{"formula": "SnGeS4", "sg": "I-4", "case": "+4.5% biaxial strain in the (100) plane, other dimensions held", "xc": "MVS", "computed band gap [eV]": 3.13}
{"formula": "Cs2HSeI", "sg": "#11", "xc": "HISS", "computed band gap [eV]": 4.45}
{"formula": "MgSc2Hf", "sg": "#123", "xc": "vdW-DF3-opt2", "computed band gap [eV]": 0.00}
{"formula": "TiTaNbAl", "sg": "#216", "xc": "SCAN", "computed band gap [eV]": 0.00}
{"formula": "BeHgMnTe3", "sg": "#44", "xc": "HSE06 hybrid DFT", "remark": "not the ground state", "computed band gap [eV]": 1.34}
{"formula": "BeCd4S2Te3", "sg": "#160", "xc": "HSE06 hybrid DFT", "computed band gap [eV]": 0.98}
{"formula": "FeCoAl2", "sg": "#225", "xc": "HSE06 hybrid DFT", "computed band gap [eV]": 0.00}
{"formula": "Mg2Si2P3Bi", "sg": "C2", "xc": "QSGW", "computed band gap [eV]": 1.58}
{"formula": "MgHg2Zn3S6", "sg": "#156", "case": "pressure: 1 GPa", "xc": "DD-RSH-CAM", "computed band gap [eV]": 2.38}
{"formula": "Zr8AgAuIn2", "sg": "#12", "case": "+3% equibiaxial strain in (001), other strain components zero", "xc": "optB88-vdW", "computed band gap [eV]": 0.00}
{"formula": "YGa4ScN6", "sg": "#156", "xc": "r2SCAN meta-GGA", "computed band gap [eV]": 2.34}
{"formula": "BaHfSb2", "sg": "#166", "case": "in the BaHfAs2 lattice", "xc": "HSE06 hybrid DFT", "computed band gap [eV]": 0.00}